| Formula | Space group | Case | Theory | Remark | Result |
|---|---|---|---|---|---|
| α-FeB2O4 | - | (012) facet | r2SCAN meta-GGA | perhaps lowered by a distortion | surface energy 1.0 J/m² |
| Zr3Ti2Ga3 | P63/mcm, #193 | (0001) facet, slab: large | RPBE | - | adsorption energy of H by RPBE -1.183 eV |
| K4HgAs2 | R-3m, #166 | - | HSE06+D3 | - | calculated band gap 1.5 eV |
| Li4Ce3Ge4 | Immm, #71 | - | a learned potential, on slabs that it relaxed and DFT didn't | - | mean surface energy of the equilibrium shape, from slabs that a learned potential relaxed and DFT didn't 1.179 J/m²; share of the equilibrium shape on its main form of face, from slabs that a learned potential relaxed and DFT didn't 27 %; flatness of the equilibrium shape, from slabs that a learned potential relaxed and DFT didn't 1; elongation of the equilibrium shape, from slabs that a learned potential relaxed and DFT didn't 1.05; sphericity of the equilibrium shape, from slabs that a learned potential relaxed and DFT didn't 0.97 |
| EuAuIn2 | Cmcm | - | r2SCAN meta-GGA | the magnetic order is undecided | largest atomic moment 6.85 μB; magnetisation 0.84 T; size of the spin polarisation at Fermi level 24 %; lead of parallel spins over the best other order 2 meV per magnetic atom |
| Ti5AgSn3 | P63/mcm, #193 | (0001) facet | r2SCAN+rVV10 | - | surface energy 1.6 J/m² |
| In2GeTe | I-42d, #122 | - | HSEsol | - | calculated least direct gap 0.49 eV; density 5.64 g/cm³; energy above competing phases 15 meV/atom |
| Mg5Pd6Bi | Cmmm, #65 | - | r2SCAN meta-GGA | - | bulk modulus 103 GPa |
| Rb2Cr2O7 (rubidium dichromate) | C2/c, #15 | - | HSE06 hybrid DFT | - | calculated band gap 4.3 eV |
| Y4AlN3 | P63/mmc, #194 | (21-30) facet | r2SCAN+rVV10 | - | work function 2.6 eV |
| K2CeMnO4 | P2/m, #10 | - | r2SCAN+U | - | largest atomic moment 4.29 μB; magnetisation 0.00 T; lead of parallel spins over the best other order -1 meV per magnetic atom |
| Lu5Pt3 | P63/mcm | (0001) surface | r2SCAN meta-GGA | - | work function 3.0 eV |
| Ag16Mg8Ga7AlF56 | C2/m, #12 | - | r2SCAN meta-GGA | - | energy of formation -2.6 eV per atom |
| Cu2HgSnSe2S2 | C2, #5 | - | r2SCAN+rVV10 | - | density 6.14 g/cm³; energy above competing phases 25 meV/atom; cohesive energy 3.36 eV/atom; states at Fermi level 0.00 per eV per atom |
| FeSi | Pm-3m | dilute Sb solute | r2SCAN meta-GGA | - | heat of solution of Sb on Si's site 3.82 eV; heat of solution of Sb on Si's site at saturation 3.82 eV; change of volume by one atom of Sb on Si's site 11.3 Å³ |
| Ag2HgSnSeS3 | Cm, #8 | - | HSEsol | - | volume 25 Å³ per atom |